DFT results

According to r²SCAN, a Zn atom (bonded to 4 O; 3.76 Å from the defect) at an O vacancy (charge 0; the missing O was bonded to 3 Ga; nearest metals Ga at 1.5 Å, Ga at 1.9 Å, Ga at 2.1 Å, Zn at 3.2 Å and Zn at 3.6 Å) in amorphous Ga-Zn mixed oxide with a molar Ga-to-Zn ratio of 1:1 (remark: such values missed their lab check; a learned potential made the glass; includes a lasting rearrangement of the glass) has a ⁶⁷Zn NMR quadrupolar coupling parameter C_Q of -21.1 MHz and an EFG asymmetry parameter η of 0.13.
According to ωB97X-D3(BJ), an intermediate of the gas-phase ligand exchange Ru(C2H5)Cp(CO)2 + Al(CH3)3 → Ru(C2H5)(CH3)(CO)2 + Al(CH3)2Cp (singlet, with both the old and the new bonds) has an entropy change from the isolated reactants at 298 K and 1 bar of -211.9 J/(mol K), a length of the additional Ru-Al bond between the two reactants of 2.51 Å, a Mayer bond order of the additional Ru–Al bond between the two reactants of 0.27, a length of the additional Ru-C bond between the two reactants of 2.34 Å, a Mayer bond order of the additional Ru–C bond between the two reactants of 0.41 and a net Hirshfeld charge on the first reactant moiety of 0.01 e.